According to r2SCAN, In<sub>2</sub>PAs(11-20) (R3m) (6.3 Å slab) has an average nearest-neighbor distance of 2.571 Å, a geometric slab thickness excluding atomic radii of 4.849 Å and a shortest interatomic distance of 2.514 Å.
According to PBEsol, B20 FeSi(001) (4.4 Å slab) (remark: doubtful) has an average nearest-neighbor distance of 2.295 Å, a geometric slab thickness excluding atomic radii of 2.919 Å and a shortest interatomic distance of 2.279 Å.
At the PBE level, the (11-20) surface of TaWN2 (P-6m2) (7.3 Å film) shows an average nearest-neighbor distance of 2.128 Å, a geometric slab thickness excluding atomic radii of 5.715 Å and a shortest interatomic distance of 2.040 Å.
According to PBE, PbSnSe<sub>2</sub>(100) (P4/nmm) (6.5 Å slab) has an average nearest-neighbor distance of 2.733 Å, a geometric slab thickness excluding atomic radii of 4.236 Å and a shortest interatomic distance of 2.563 Å.